formula & space group & system & functional & remark & result \\
\hline
Sn$_{2}$HfTe$_{6}$ & - & 2D slab & DFT-PBEsol & doubtful & density of states within about 0.2 eV of the Fermi level 0.316 states/eV per atom \\
Mn$_{3}$Ta$_{2}$Hf & I4/mmm, tetragonal & I4/mmm configuration, 67% heteroatomic pairs & DFT (r2SCAN) & doubtful: the cells may be in different spin or electronic states, so their differences needn't come from the stated change & magnetic moment 0.07 μB per atom \\
ordered Cd$_{0.5}$Hg$_{0.25}$Zn$_{0.25}$Te & Pm, monoclinic & - & DFT (LDA) & - & electron effective mass 0.04 electron masses \\
Mo$_{2}$W$_{3}$Ta$_{2}$ & R$\bar{3}$m, rhombohedral & (0001) plane strained biaxially by +2% & HSE12s & - & density of states within about 0.2 eV of the Fermi level 0.346 states/eV per atom; energy relative to the unstrained cell 16.06 meV/atom; mean in-plane stress, positive in tension 7.902 GPa \\